With DFT-HSE06, we obtain for an O vacancy plus N close to the interface between monoclinic-phase HfO2(001) and amorphous SiO2 (m-HfO2 side of interface 1, defect-interface separation 5.9 Å) (remark: one site in one model; this method missed its lab check) a Fermi-contact term A_iso for N-14, atom of highest spin density, q = +2 of 31.0 MHz.
Calculations on a Ga vacancy near the interface of pseudomorphic Al0.25Ga0.75N on GaN(0001) (1.6 Å into the GaN from interface 2, the N face, (000-1), of GaN against Al0.25Ga0.75N, at a site bonded to 4 N) with DFT-HSE06 (remark: one site in one model; the defect moves or rebonds away from this site; this method missed its lab check) yield a Fermi-contact term A_iso for N-14, atom of highest spin density, q = +2 of 66.3 MHz.
Calculations on an O vacancy with 2 N in place of 2 O beside it near the interface of orthorhombic Hf0.5Zr0.5O2(100) on amorphous SiO2 (0.3 Å deep in the o-phase Hf0.5Zr0.5O2, relative to interface 1) with DFT-HSE06 (remark: one site in one model; this method missed its lab check) yield a Fermi-contact term A_iso for N-14, atom of highest spin density, q = +3 of 41.6 MHz.
Calculations on N on O's site with added H near the interface of amorphous Al2O3 on amorphous InGaZnO4 (0.2 Å into the amorphous InGaZnO4 from interface 1) with DFT-HSE06 (remark: one site in one model; the passivant doesn't stay bonded at the defect; this method missed its lab check) yield a Fermi-contact term A_iso for N-14, atom of highest spin density, q = +1 of 26.7 MHz.
With DFT-HSE06, we obtain for O substituted for the threefold N of a dangling bond backed by two Si and one Ga, near the interface of Si3N4 with the polar faces of GaN (amorphous Si3N4 on GaN(0001) (Ga face), interface no. 1, 1.4 Å from the interface into the Si3N4) (remark: one site in one model; the defect moves or rebonds away from this site; this method missed its lab check) a Fermi-contact term A_iso for N-14, atom of highest spin density, q = +1 of 30.8 MHz.
With DFT-HSE06, we obtain for N_O near the a-HfO2/a-InGaZn4O7 interface (within a-HfO2, 1.7 Å beyond interface 2, first shell of 3 Hf) (remark: one site in one model; this method missed its lab check) a Fermi-contact term A_iso for N-14, atom of highest spin density, q = +4 of 46.3 MHz.
With DFT-HSE06, we obtain for substitutional N on the O site near the interface of SiO2 on the polar faces of GaN (2.0 Å on the SiO2 side of interface 2 (N-face GaN(000-1)/a-SiO2), 1 Ga + 1 Si coordinated site) (remark: one site in one model; this method missed its lab check) a Fermi-contact term A_iso for N-14, atom of highest spin density, q = 0 of 26.3 MHz.
Calculations on Ga on Si's site near the interface of Si3N4 on the polar faces of Al0.25Ga0.75N (5.6 Å into the amorphous Si3N4 from interface 1, the metal face, (0001), of Al0.25Ga0.75N against Si3N4, at a site bonded to 4 N) with DFT-HSE06 (remark: one site in one model; this method missed its lab check) yield a Fermi-contact term A_iso for N-14, atom of highest spin density, q = 0 of 62.1 MHz.
Calculations on O vacancy with added N near the amorphous HfO2/amorphous InGa3Zn2O8 interface (at a depth of 1.4 Å in amorphous InGa3Zn2O8 from interface 1) with DFT-HSE06 (remark: one site in one model; the passivant doesn't stay bonded at the defect; its depth differs with its charge; this method missed its lab check) yield a Fermi-contact term A_iso for N-14, atom of highest spin density, q = +4 of 20.7 MHz.
With DFT-HSE06, we obtain for a V_O–N pair near the orthorhombic Hf0.5Zr0.5O2(100)/amorphous Al2O3 heterointerface (at a depth of 0.7 Å in amorphous Al2O3 from interface 1) (remark: one site in one model; this method missed its lab check) a Fermi-contact term A_iso for N-14, atom of highest spin density, q = +3 of 28.1 MHz.